At the HSE06 level, the (010) surface of PbCdSnTe3 [Imm2] (9.4 Å film) shows a theoretical energy gap of 0.5 eV. According to vdW-DF2, monoclinic CaMgTaN₃ [P2₁/m] has a theoretical energy gap of 1.1 eV. According to PBEsol, orthorhombic CaZnAl [Imm2] has a theoretical energy gap of 0.0 eV. At the HISS level, the orthorhombic Ni₅GeAs₂(001) surface [Immm] (11.2 Å film) shows a theoretical energy gap of 0.0 eV. According to HSE06+D3, monoclinic NaTaBr₆ [C2/m] has a theoretical energy gap of 2.9 eV. At the PBEsol level, tetragonal Zr₂TiPd₄Sb₄ [I-42m] shows a theoretical energy gap of 0.5 eV. At the PBEsol level, the monoclinic Au₂Ag₃(001) surface [C2/m] (4.5 Å film) shows a theoretical energy gap of 0.0 eV. At the HSEsol level, W2S3Se [P21/m] shows a theoretical energy gap of 1.4 eV. According to HSE06, TaTiSi [P4/mbm] has a theoretical energy gap of 0.0 eV. At the HSE06+D3 level, monoclinic ordered GaTe₀.₃₇₅Se₀.₆₂₅ [Cm] shows a theoretical energy gap of 1.5 eV. According to HSE06, tetragonal ordered Ag₂Te₀.₅S₂.₅ [I4/m] has a theoretical energy gap of 0.0 eV. At the HSE06 level, the monoclinic VAlO₃(001) surface [P2₁/m] (14.0 Å film) (remark: not the ground state) shows a theoretical energy gap of 2.9 eV.